DFT results

rock salt AlN with Zn on 4.17% of the cation sites and Hf on 4.17% of the cation sites (stress-free, one quasi-random Al44Zn2Hf2N48 cell) was studied in r2SCAN+rVV10 (remark: this method missed its lab check), where its relative energy with respect to the wurtzite phase equals 308.5 meV per formula unit.
Within a collision-limit estimate on ωB97M(2)//PBE0-D3(BJ) with Lindemann falloff, the gas-phase reaction Si(CH3)3(OCH(CH2N(CH3)2)(CH3)) → Si(CH3)3(OCH(CH2NCH3)(CH3)) + CH3 (remark: not checked against measurements) is found to have a log10 of an upper bound on the rate constant in s⁻¹ at 300 °C, in 100 Pa of N2 of -10.3.
An inhibitor layer of 1-hexene (bound by BuCHCH2 → C6H11* + ½ H2) on W (110), bare (slab cell with a surface area of 1.48 nm²) was studied in RPBE//r2SCAN+rVV10 (remark: r2SCAN+rVV10 missed its lab check on layers' densities and losses), where its differential reaction energy per molecule between coverages of 0 and 0.7 nm⁻² equals -0.33 eV, its differential reaction energy per molecule between coverages of 0.7 and 1.3 nm⁻² equals -0.17 eV, its differential reaction energy per molecule between coverages of 1.3 and 2 nm⁻² equals 0.30 eV, its differential reaction energy per molecule between coverages of 2 and 2.7 nm⁻² equals 0.01 eV, its differential reaction energy per molecule between coverages of 2.7 and 3.4 nm⁻² equals 0.64 eV and its differential reaction energy per molecule between coverages of 3.4 and 4 nm⁻² equals 1.64 eV.
the reaction 2 RuCp2(g) + 3 SiHCl3(g) + 13 H2(g) → Ru2Si3(s) + 10 C2H4(g) + 9 HCl(g) was studied in rev-vdW-DF2 (remark: this method missed its lab check, putting depositions too far uphill), where its reaction energy (electronic) equals 3.26 eV, its ΔG_rxn (200 °C, each gas at 1 bar) equals 2.12 eV, its ΔG_rxn (300 °C, each gas at 1 bar) equals 1.60 eV and its ΔG_rxn (400 °C, each gas at 1 bar) equals 1.12 eV.
Within r2SCAN+rVV10, wurtzite GaN with Mg on 8.33% of the cation sites and Hf on 8.33% of the cation sites ((0001) film at 0% biaxial strain, one quasi-random Ga40Mg4Hf4N48 cell) (remark: not checked against measurements) is found to have a √(C33^D/ρ) of 7.32 km/s.
the reaction Ir(EtCp)(chd)* + O* → Ir(cyclo[CH2CHCHCHCHCH])(EtCp)* + OH* on Ir(211) (chd: 1,3-cyclohexadiene) was studied in RPBE//rev-vdW-DF2 (remark: a much lower path may exist), where its Ea relative to separately adsorbed reactants equals 2.23 eV.
a substrate-free ZrO2 film with a thickness of 6 cation layers, cut parallel to the (100) plane of the polar Pca21 crystal (polar axis [001], no adsorbates) was studied in r2SCAN+rVV10 (remark: not checked against measurements), where its surface stress fxx (x along the 5.06 Å cell edge, tensile > 0) equals 0.77 N/m, its surface stress ⊥ 5.06 Å cell edge (+ tensile, − compressive) equals 0.79 N/m and its absolute in-plane shear surface stress parallel to the 5.06 Å cell edge equals 5.51 N/m.
Within DFT-r2SCAN, layered hexagonal (held flat) GaN with O on 12.5% of the anion sites and compensating vacancies on 4.17% of the cation sites (stress-free, Ga46N42O6 cell) (remark: not checked against measurements) is found to have a relative energy with respect to the wurtzite phase of 436.3 meV per formula unit.
Within rev-vdW-DF2, Ru(CH2CHCHCH2)(PhEt) adsorbed on Ru(0001) precovered with 10.1 H per nm² (1.59 nm² cell, PhEt: ethylbenzene) (remark: this method missed its lab check on clean surfaces; the search may have missed a lower arrangement of the layer) is found to have a chemisorption or physisorption energy (negative if bound) of -2.84 eV and a weakening of adsorption relative to the clean surface (positive if weaker) of 0.55 eV.
Within scalar-relativistic PBE0, an isolated pair of neutral Mg and Pt atoms (lowest electronic state found, head-on collision, by centre-of-mass energy) (remark: not checked against measurements; lacks spin-orbit coupling, which matters here) is found to have a turning-point distance for a collision energy of 1 eV of 1.783 Å, a turning-point distance for a collision energy of 3 eV of 1.688 Å, a turning-point distance for a collision energy of 10 eV of 1.506 Å, a turning-point distance for a collision energy of 30 eV of 1.284 Å and a turning-point distance for a collision energy of 100 eV of 1.020 Å.
the gas-phase dissociation Cu(acac)(N2)⁺ → Cu(N2) + acac⁺ (rearranged) (acac: acetylacetonato) was studied in ωB97M-V//ωB97X-D3(BJ) (remark: not checked against measurements; a ligand is only loosely held, with no true bond), where its E_diss at 0 K equals 4.59 eV.
An O atom (bonded to 2 In and 1 Ga; 3.99 Å from the defect) at interstitial H (charge -1; as H on metal; nearest metals Ga at 1.5 Å, Ga at 2.5 Å, Ga at 2.6 Å, Zn at 3.2 Å and Ga at 3.4 Å) in InGaZnO4 in a low-density amorphous state at 5.53 g/cm³ was studied in LAK on r2SCAN geometries (remark: such values missed their lab check; a learned potential made the glass; usually not the lowest form at this charge; includes a lasting rearrangement of the glass), where its ¹⁷O quadrupolar coupling constant C_Q equals 3.55 MHz.
Within PBEsol ΔSCF on r2SCAN+rVV10 geometries, an O atom (in C5HF6O2; bonded to C, and to Ti of the surface; one of 2 alike) of reacted hexafluoroacetylacetone (enol) (split into C5HF6O2 (on Ti) and H (on O)) on bare anatase TiO2(101) (coverage 0.86 per nm²) (remark: not checked against measurements; other products may be lower) is found to have a core-level O 1s binding-energy shift (relative to O bonded to C in gaseous Hhfac) of -1.58 eV.
gaseous MoCl3(OiPr)⁺ (doublet, cation of: trichloro(isopropoxo)molybdenum) was studied in ωB97X-D3(BJ), where its zero-point energy equals 2.804 eV.
A Sc substitutional on In in cubic In2O3 (In site with C2 symmetry, neutral charge state, defect concentration 1 × 10²⁰ cm⁻³) was studied in r2SCAN + T-matrix and Boltzmann transport (remark: this method missed its lab check), where its average phonon-defect scattering rate at 0.5 THz due to force-constant changes only equals 0.00038 ns⁻¹, its average phonon-defect scattering rate at 1 THz due to force-constant changes only equals 0.0093 ns⁻¹, its average phonon-defect scattering rate at 1.5 THz due to force-constant changes only equals 0.063 ns⁻¹, its average phonon-defect scattering rate at 2 THz due to force-constant changes only equals 0.27 ns⁻¹, its average phonon-defect scattering rate at 3 THz due to force-constant changes only equals 1.6 ns⁻¹ and its average phonon-defect scattering rate at 4 THz due to force-constant changes only equals 2.8 ns⁻¹.
Within DFT-HSE06, interstitial Cr in monoclinic HfO2 (space group P21/c) (in the lowest form on its migration path) (remark: a rival form or path lies close; not checked against measurements) is found to have a relaxation volume in charge state +3 with the Fermi level at the valence band maximum of 7.7 Å^3 and a relaxation volume in charge state +3 with the Fermi level at the conduction band minimum of 7.9 Å^3.
Within ωB97M-V/SMD//B3LYP-D4, the breaking of the Si-N bond by HF2⁻(aq) in SiN_x modeled as the cluster Si(NH2)2(OH)-NHSiH3 (associative attack at 1 molar etchant, with 3 more water molecules included explicitly) (remark: this method missed its lab check; probably overstates the barrier, as another protonated group would leave first; ωB97M-V's Si-N barriers are far below those from measured etch rates) is found to have a gas-phase electronic energy term in the Gibbs free energy barrier ΔG‡ at 25 °C of 52.1 kJ/mol, a ΔΔG‡_solv (continuum model, 25 °C) of 26.4 kJ/mol, a ZPE correction to the activation free energy at 25 °C of -2.7 kJ/mol, a thermal enthalpy contribution to the Gibbs free energy of activation at 25 °C of -2.9 kJ/mol and a ΔG‡ − ΔH‡ at 25 °C (entropic term, −TΔS‡) of 9.0 kJ/mol.
an isolated B adatom on clean Ta-terminated θ-TaN(0001) was studied in rev-vdW-DF2, where its shortest distance to an Ta atom at the most stable adsorption site equals 2.19 Å, its adsorption height at the most stable site, measured from the clean surface's topmost atom equals 1.36 Å, its q_Bader at the most stable adsorption site equals -1.12 e and its absolute Hirshfeld spin moment of the adatom at its most stable site equals 0.00 Bohr magnetons.
As_S in free-standing monolayer 2H-MoS2 was studied in dielectric-dependent range-separated hybrid r2SCAN, where its stable charge state at midgap Fermi level equals -1 e, its q_max (stable charge states) equals 1 e and its most negative stable charge state equals -1 e.
the gas-phase dissociative ionization e⁻ + IrCl2 → IrCl⁺ + Cl + 2 e⁻ was studied in r2SCAN-D4//ωB97X-D3(BJ) (remark: not checked against measurements), where its thermochemical threshold at 0 K equals 13.23 eV.
a freestanding Ga2O3 membrane with (001) faces and 6 cation layers, taken from the β polymorph (C2/m) (indexed using lattice parameters 12.2, 3.0 and 5.8 Å, 2×1 simulation cell, 1 NH3 per 37 Å² added to each of the two surfaces) was studied in r2SCAN+rVV10 (remark: not checked against measurements; sensitive to the arrangement of H), where its absolute vacuum-level difference between the two surfaces equals 0.00 eV and its change in ionization potential relative to the bare film (from the bulk VBM, averaged over both surfaces) equals -2.98 eV.
Within DFT (LDA), wurtzite-type GaN with calcium substituted on 25% and zirconium on 25% of the cation sites (zero stress, single Ga24Ca12Zr12N48 SQS, lowest-energy unconstrained switching path found, 48 f.u. reversed) (remark: not checked against measurements) is found to have a ferroelectric switching energy barrier of 36.2 meV per formula unit.
An O atom (neighbours Ga at 1.88 Å (which has 5 O), Zn at 1.90 Å (3 O), In at 2.22 Å (6 O), In at 2.51 Å (6 O); 3.14 Å from the defect) at an O vacancy holding one H (charge +1; as H on metal; the missing O was bonded to 1 Ga and 2 Zn; nearest metals Ga at 1.8 Å, Zn at 2.0 Å, Zn at 2.3 Å, Zn at 2.9 Å and Zn at 3.2 Å) in amorphous multicomponent oxide with In, Ga and Zn cations in a mole ratio of 5:1:3 was studied in HSE06 ΔSCF on r2SCAN geometries (remark: not checked against measurements; a learned potential made the glass; without the cell's charged background, about 0.2 eV higher per unit of positive charge), where its O 1s chemical shift in binding energy, referenced to the average of all O sites in the defect-free film equals 0.42 eV.
Within harmonic transition-state theory on RPBE//rev-vdW-DF2, the conversion of adsorbed CH3CH2OH and adsorbed chlorine into adsorbed CH3CH2O and adsorbed HCl on Co(0001) is found to have a log10 of the forward rate constant in s⁻¹ at 200 °C, per site at unit coverages of 1.1, a log10 of the forward rate constant in s⁻¹ at 300 °C, per site at unit coverages of 3.1, a log10 of the forward rate constant in s⁻¹ at 400 °C, per site at unit coverages of 4.6 and a base-10 logarithm of the per-site reverse rate constant in s⁻¹ at 300 °C and unit coverages of 10.0.